Computed values

Q: What does PBEsol on r2SCAN+rVV10 geometries give for a free-standing (-111) film of 6 cation layers cut from monoclinic (P21/c) ZrO2 (with 2 H2O taken up on each face, doped with 1 Al for Zr and 1 interstitial H per 44 Å² cell, dopants in the second cation layer) (remark: the same calculation in r2SCAN+rVV10 missed its lab check)?
A: The energy change on moving Al from the slab center to the given site (negative if downhill) is -0.104 eV per Al.

Task: estimate the one-shot HSE06 on r2SCAN+rVV10 orbitals and geometries result for an antipolar Pbca HfO2 (001) slab in vacuum (6 cation layers) (indexed to lattice parameters 10.0, 5.2 and 5.0 Å, clean slab, each 52 Å² surface cell containing 1 O vacancy and 2 Al on second-cation-layer Hf sites) (remark: the same calculation in r2SCAN+rVV10 missed its lab check; includes a move of the O vacancy to the surface; the doped film is only metastable with the dopants in the middle).
Answer: energy change on moving Al from the slab center to the given site (negative if downhill) -1.088 eV per Al

Q: What does LDA on r2SCAN+rVV10 geometries give for a freestanding anatase-phase (I41/amd) TiO2 nanosheet with (101) faces and 6 cation layers (bare 2×1 supercell of 39 Å² with 1 Al substituting for Ti and 1 interstitial H, dopants in the surface cation layer) (remark: the same calculation in r2SCAN+rVV10 missed its lab check)?
A: The energy change on moving Al from the slab center to the given site (negative if downhill) is -0.349 eV per Al.